Calculated properties

* orthoferrite YFeO$_{3}$: r²SCAN density 5.71 g cm⁻³, energy relative to competing phases 0 meV per atom, atomisation energy per atom 6.27 eV per atom; vs experimental value: density 5.667 g/cm³ (perovskite, from unit-cell volume)
* Mg$_{8}$PdPt$_{2}$ (C2/m): r²SCAN volume 18.5 Å^3/atom
* Fe$_{9}$Ga$_{7}$O$_{24}$ (P1): r²SCAN density 5.47 g cm⁻³, energy relative to competing phases 29 meV per atom, atomisation energy per atom 5.08 eV per atom
* LaAlH$_{6}$ (R-3m): r²SCAN G 47 GPa, Young modulus 116 GPa